Simulation summary

We ran r2SCAN with a full core hole on an O atom (of a hydroxyl; neighbours Ga at 1.98 Å (which has 4 O), Zn at 2.25 Å (5 O), In at 2.29 Å (6 O); H at 0.975 Å; 0.97 Å from the defect) at interstitial H (charge +1; as a hydroxyl; nearest metals Ga at 2.4 Å, Zn at 2.6 Å, Zn at 2.7 Å, In at 2.7 Å and Ga at 3.0 Å) in a-In–Ga–Zn–O with cation ratio In:Ga:Zn = 2:1:3 (1 eV broadening, energies calibrated against the measured ZnO peak) (remark: such values missed their lab check; a learned potential made the glass) and found that its O K-edge onset energy (σ = 0.25 Mb) is 533.88 eV, its centroid energy of the O K-edge absorption spectrum between 528 and 548 eV is 539.15 eV, its O K-edge XANES peak energy (peak 1 of 2) is 535.9 eV and its position of the 2nd of 2 oxygen K-edge absorption peaks is 538.7 eV.

When an O atom (neighbours Zn at 1.92 Å (which has 4 O), Zn at 1.97 Å (4 O), Zn at 2.13 Å (4 O), In at 2.17 Å (6 O)) in InGaZnO4 in a low-density amorphous state at 5.24 g/cm³ (defect-free, melt-quenched sample 5, broadened by 1 eV, energy scale aligned to the experimental peak of ZnO) is calculated with LAK with a full core hole on r2SCAN geometries (remark: such values missed their lab check; a learned potential made the glass), the O K-edge onset energy (σ = 0.25 Mb) is 531.96 eV, the centroid energy of the O K-edge absorption spectrum between 528 and 548 eV is 538.42 eV, the O K-edge XANES peak energy (peak 1 of 2) is 534.5 eV and the position of the 2nd of 2 oxygen K-edge absorption peaks is 540.6 eV.

When an O atom (of a hydroxyl; neighbours Ga at 1.93 Å (which has 4 O), Zn at 2.09 Å (4 O); H at 0.971 Å; 0.97 Å from the defect) at interstitial H (charge +1; as a hydroxyl; nearest metals Ga at 2.5 Å, Zn at 2.6 Å, In at 3.0 Å, Zn at 3.0 Å and Zn at 3.1 Å) in a-In–Ga–Zn–O with cation ratio In:Ga:Zn = 1:3:6 (1 eV broadening, energies calibrated against the measured ZnO peak) is calculated with LAK with a full core hole on r2SCAN geometries (remark: such values missed their lab check; a learned potential made the glass), the O K-edge onset energy (σ = 0.25 Mb) is 533.56 eV, the centroid energy of the O K-edge absorption spectrum between 528 and 548 eV is 539.05 eV and the O K-edge absorption peak energy (single peak) is 536.0 eV.

We ran LAK with a full core hole on r2SCAN geometries on an O atom (neighbours In at 2.10 Å (which has 5 O), In at 2.15 Å (5 O), In at 2.21 Å (5 O), In at 2.52 Å (6 O); 2.56 Å from the defect) at an O vacancy (charge 0; the missing O was bonded to 3 In; nearest metals In at 1.5 Å, In at 2.1 Å, In at 2.5 Å, Zn at 2.8 Å and Zn at 3.3 Å) in a-In–Ga–Zn–O with cation ratio In:Ga:Zn = 4:2:3 (1 eV broadening, energies calibrated against the measured ZnO peak) (remark: such values missed their lab check; a learned potential made the glass) and found that its O K-edge onset energy (σ = 0.25 Mb) is 530.66 eV, its centroid energy of the O K-edge absorption spectrum between 528 and 548 eV is 538.44 eV, its O K-edge XANES peak energy (peak 1 of 4) is 533.2 eV, its position of the 2nd of 4 oxygen K-edge absorption peaks is 535.0 eV, its position of the 3rd of 4 oxygen K-edge X-ray absorption peaks is 540.3 eV and its photon energy of the 4th of 4 absorption maxima at the oxygen K edge is 545.9 eV.

We ran r2SCAN with a full core hole on an O atom (neighbours Ga at 1.86 Å (which has 4 O), Ga at 1.91 Å (4 O), In at 2.13 Å (5 O)) in a-In–Ga–Zn–O with cation ratio In:Ga:Zn = 2:3:1 (defect-free melt-quenched model 7, after rearrangement to a lower-energy configuration, 1 eV broadening, energies calibrated against the measured peak of ZnO) (remark: such values missed their lab check; a learned potential made the glass) and found that its O K-edge onset energy (σ = 0.25 Mb) is 532.68 eV, its centroid energy of the O K-edge absorption spectrum between 528 and 548 eV is 538.50 eV, its O K-edge XANES peak energy (peak 1 of 4) is 534.5 eV, its position of the 2nd of 4 oxygen K-edge absorption peaks is 536.1 eV, its position of the 3rd of 4 oxygen K-edge X-ray absorption peaks is 541.9 eV and its photon energy of the 4th of 4 absorption maxima at the oxygen K edge is 547.0 eV.

When an O atom (neighbours Ga at 1.91 Å (which has 4 O), Ga at 1.91 Å (5 O), In at 2.12 Å (6 O), In at 2.58 Å (6 O)) in amorphous indium gallium oxide with an atomic In:Ga ratio of 1:2 (defect-free, melt-quenched sample 4, broadened by 1 eV, energy scale aligned to the experimental peak of ZnO) is calculated with r2SCAN with half a core hole (remark: such values missed their lab check; a learned potential made the glass), the O K-edge onset energy (σ = 0.25 Mb) is 532.50 eV, the centroid energy of the O K-edge absorption spectrum between 528 and 548 eV is 538.97 eV, the O K-edge XANES peak energy (peak 1 of 3) is 535.0 eV, the position of the 2nd of 3 oxygen K-edge absorption peaks is 537.3 eV and the position of the 3rd of 3 oxygen K-edge X-ray absorption peaks is 539.5 eV.

We ran r2SCAN with a full core hole on an O atom (neighbours Zn at 1.89 Å (which has 4 O), Zn at 1.92 Å (4 O), Zn at 2.00 Å (4 O), Zn at 2.13 Å (3 O); 3.31 Å from the defect) at an O vacancy (charge 0; the missing O was bonded to 1 Ga and 2 Zn; nearest metals Zn at 1.6 Å, Zn at 1.6 Å, Ga at 1.6 Å, Zn at 3.3 Å and Zn at 3.4 Å) in amorphous gallium zinc oxide with an atomic Ga:Zn ratio of 1:2 (1 eV broadening, energies calibrated against the measured ZnO peak) (remark: such values missed their lab check; a learned potential made the glass) and found that its O K-edge onset energy (σ = 0.25 Mb) is 531.96 eV, its centroid energy of the O K-edge absorption spectrum between 528 and 548 eV is 538.74 eV, its O K-edge XANES peak energy (peak 1 of 3) is 535.2 eV, its position of the 2nd of 3 oxygen K-edge absorption peaks is 540.4 eV and its position of the 3rd of 3 oxygen K-edge X-ray absorption peaks is 546.3 eV.

We ran r2SCAN with half a core hole on a hydroxyl's O at interstitial H (charge +1) in amorphous indium zinc oxide with an atomic In:Zn ratio of 2:1 (remark: such values missed their lab check; a learned potential made the glass; some sites aren't minima in HSE06; some sites include a lasting rearrangement of the glass) and found that its O K-edge onset for O bonded to 3 In (σ = 0.25 Mb, 1 eV broadening, calibrated to expt. ZnO peak, avg. of 10 sites) is 533.35 eV, its average O K-edge XAS onset for the 3 atoms with 1 In and 1 Zn nearest neighbors (σ_abs = 0.25 Mb, 1 eV broadening, calibrated against the measured peak of ZnO) is 533.05 eV, its average O K-edge XAS onset for the 4 atoms with 1 In and 2 Zn nearest neighbors (σ_abs = 0.25 Mb, 1 eV broadening, calibrated against the measured peak of ZnO) is 533.65 eV, its O K-edge XAS centroid (528–548 eV, 1 eV broadening, calibrated to the measured ZnO peak, averaged over 32 sites) is 539.88 eV, its spectral centre of mass of the O K-edge absorption (528 to 548 eV, 1 eV smearing, calibrated using the measured peak of ZnO, minimum among 32 sites) is 539.37 eV and its center of gravity of the O K-edge absorption spectrum between 528 and 548 eV (broadened by 1 eV, calibrated against the measured peak of ZnO, highest of 32 sites) is 540.28 eV.